Computed values

rev-vdW-DF2 gives the dissociation of adsorbed N₂O into NO* and N* on Ru(0001) carrying 0.6 p-cymene per nm² (1.59 nm² cell, cymene: p-cymene) (remark: this method missed its lab check on clean surfaces' barriers; the clean surface's value is doubtful; the clean surface's cell may differ in width) an energy of the transition state less that on the clean surface, both relative to the gas of -0.06 eV.